Computed values

polar Pca2₁ ZrO2 containing Gd on 6.25% of cation sites together with compensating O-site vacancies on 1.56% of O sites, biaxially strained (0%) (001) film, single Zr30Gd2O63 SQS, coherent polarization reversal by exchange of the polar and nonpolar spacer layers by r²SCAN (remark: the same calculation in r2SCAN+rVV10 missed its lab check; real films switch at far lower fields) -> Ec (intrinsic, max. path slope, forward) 5.4 MV/cm, Ec,int from the path's maximum slope, backward direction 5.7 MV/cm
methylated amorphous SiO2 (a model of SiOCH), with 2.8 Si-CH3 and 1.4 OH per nm², reaction O-[C4H12NSi]* + RuCp2 → O-Ru(C5H5)* + [C4H12NSi]C5H5 (RuCp2 = bis(cyclopentadienyl)ruthenium) at a full inhibitor layer of bis(dimethylamino)dimethylsilane (bound by SiMe2(NMe2)2 + H* → SiC4H12N* + C2H7N; 0.7 per nm²), 1.45 nm² cell, gas at 10 Pa by transition-state theory on optB88-vdW//r2SCAN+rVV10 (remark: not checked against measurements; a higher saddle may lie on the way; one patch of a glass that a learned potential made; the slab may have a lower form; with estimated vibrations) -> log10 of the rate constant from the adsorbed state in s⁻¹ at 250 °C -21.2